First-principles data

With MACE-MPA-0 (machine-learned potential), we obtain for MnSnS3 [R3, no. 146] an energy of formation of -0.44 eV per atom.

Calculations on In4Te2SeS [I-4m2, no. 119] with PBEsol yield an energy of formation of -0.34 eV per atom.

Calculations on Y2TiAlO6 [Fm-3m, no. 225] with PBEsol yield an energy of formation of -3.19 eV per atom.

With PBE+D3(BJ), we obtain for Fe4AsPCl2 [P4mm] (spins ferromagnetic) an energy of formation of -0.09 eV per atom.

With MS2, we obtain for TlAuSnF6 [P3m1, no. 156] (remark: doubtful: it includes the strain energy of another functional's geometry) an energy of formation of -1.67 eV per atom.

With LDA, we obtain for Ru2NiAgAl4 [R-3m, no. 166] an energy of formation of -0.51 eV per atom.

Calculations on TaSi3C2Ge2 [P3m1, no. 156] with PBE (remark: doubtful: it includes the strain energy of another functional's geometry) yield an energy of formation of 0.19 eV per atom.

Calculations on Pd4PtGe [P-6m2] with MACE-MPA-0 (machine-learned potential) yield an energy of formation of -0.19 eV per atom.

With RPBE, we obtain for BaSrHf2O6 [P4/mmm, no. 123] (remark: doubtful: it includes the strain energy of another functional's geometry) an energy of formation of -3.14 eV per atom.

Calculations on SrSb2Cr2O8 [R-3, no. 148] with PBE+U yield an energy of formation of -2.10 eV per atom.

Calculations on La2TiFeO6 [Amm2, no. 38] with PBE yield an energy of formation of -2.77 eV per atom.

Calculations on Fe3Co3O8 [R-3m, no. 166] with PBE+U yield an energy of formation of -1.55 eV per atom.

Calculations on Au3TaS2Te2 [Cmm2, no. 35] with SCAN yield an energy of formation of -0.38 eV per atom.

With r2SCAN, we obtain for NbMoSe2Te2 [P3m1, no. 156] (remark: doubtful: it includes the strain energy of another functional's geometry) an energy of formation of -0.58 eV per atom.

With PBEsol, we obtain for InGaAsP [Pmm2, no. 25] an energy of formation of -0.25 eV per atom.

With PBEsol, we obtain for BaPbZr2O6 [I-42m, no. 121] an energy of formation of -2.95 eV per atom.

Calculations on CsBr2F [P4/mmm, no. 123] with PET-MAD-S 1.6 (machine-learned potential) yield an energy of formation of -1.60 eV per atom.

With PBE, we obtain for Ge3Zr2HfO9 [P-3m1, no. 164] an energy of formation of -2.23 eV per atom.

With LDA, we obtain for Li2GeO3 [Cmc21] (remark: doubtful: it includes the strain energy of another functional's geometry) an energy of formation of -2.20 eV per atom.

Calculations on ordered Sn0.5Si0.5S2 [C2, no. 5] with PBEsol+D3 (remark: doubtful: it relaxed to a cell whose proportions differ from the given one's by over 8%) yield an energy of formation of -0.56 eV per atom.

Calculations on TaSi3C4 [P3m1, no. 156] with PET-OMAD-S (machine-learned potential) yield an energy of formation of -0.12 eV per atom.

Calculations on CaF2 [Fm-3m] with PBE+D3(BJ) yield an energy of formation of -4.00 eV per atom. In experiments on it, the formation enthalpy is -1219.6 kJ/mol (fluorite, 298 K).

Calculations on filled skutterudite LaCo4P12 with PBE yield an energy of formation of -0.59 eV per atom.

Calculations on W3Ni2 [I4/mmm, no. 139] with WC (remark: doubtful: it includes the strain energy of another functional's geometry) yield an energy of formation of 0.00 eV per atom.

With PBEsol, we obtain for β-tritin tetranitride (remark: doubtful) an energy of formation of 0.22 eV per atom.

Calculations on RbErFe4As4 [Cmmm, no. 65] with PBE yield an energy of formation of -0.29 eV per atom.

With PBE, we obtain for Ta2NbN3 [Pmm2, no. 25] (remark: doubtful: it includes the strain energy of another functional's geometry) an energy of formation of -1.26 eV per atom.

Calculations on ordered Cd0.375Mg0.625S [P3m1, no. 156] with PET-MAD-S 1.6 (machine-learned potential) yield an energy of formation of -1.36 eV per atom.

With rSCAN, we obtain for lanthanum indium oxide [P3m1, no. 156] an energy of formation of -2.66 eV per atom.

With PBE, we obtain for Zr4AlGe [P-6m2, no. 187] (remark: doubtful: it includes the strain energy of another functional's geometry) an energy of formation of -0.47 eV per atom.

Calculations on ordered Si0.5Ge0.5 [Cm, no. 8] with PBEsol yield an energy of formation of 0.02 eV per atom.

With r2SCAN, we obtain for SnGeSi2O8 [Imm2, no. 44] an energy of formation of -2.29 eV per atom.